Task: estimate the an optimally tuned hybrid with spin-orbit coupling result for Al₂MgGeN₄ [Pmn2₁].
Answer: computed band gap E_g 5.54 eV

Q: What does r2SCAN+rVV10 give for NiVTe2 [Pmna]?
A: The computed band gap E_g is 0.00 eV.

Task: estimate the r2SCAN meta-GGA result for Zn₃Cu [P3m1].
Answer: total magnetic moment per atom 0.00 Bohr magnetons per atom

Q: What does r2SCAN meta-GGA give for the Fe₉Nb₂Zr (10-13) surface [P3m1]?
A: The γ_surf is 2.49 J/m².

Task: estimate the r2SCAN meta-GGA result for iron diarsenide [Pnnm].
Answer: rigidity modulus 127 GPa and Young's modulus 297 GPa

Q: What does r2SCAN meta-GGA give for ZrY₄N₅ [I4/m]?
A: The rigidity modulus is 139 GPa and the Young's modulus is 334 GPa.

Task: estimate the r2SCAN meta-GGA result for the (01-12) surface of Zr6ON [R32].
Answer: γ_surf 1.95 J/m²

Task: estimate the r2SCAN, against HSE06's band edges result for interstitial Cu in BiNbO4 [Pnna].
Answer: donor level below the CBM 0.85 eV, acceptor transition level relative to the valence band maximum 3.50 eV and energy separation between the deepest defect level and the nearest band edge 1.87 eV

Task: estimate the a hydrogen-like model (on r2SCAN's band mass) result for interstitial Cu in Cd2OSe [I-42d] (remark: a hydrogen-like estimate).
Answer: donor level below the CBM 0.01 eV

Task: estimate the the study of adsorption in HSE06+D4 (starting from r2SCAN's structures) result for the AlZn₃Hf₂ (0001) surface [R-3m].
Answer: energy of adsorption of hydrogen from D4-corrected HSE06 -0.86 eV

Task: estimate the r2SCAN meta-GGA result for GaPd₃Ca₂ [R-3m].
Answer: density ρ 6.93 g cm⁻³, E_hull (compound itself excluded from the hull) -31 meV per atom, cohesive energy per atom 4.03 eV/atom and N(E_F) 0.42 per eV per atom

Task: estimate the r2SCAN+rVV10 result for a neutral Ge vacancy in AgGe2Te3 [Immm].
Answer: change in total cell magnetization due to one vacancy 0.00 μB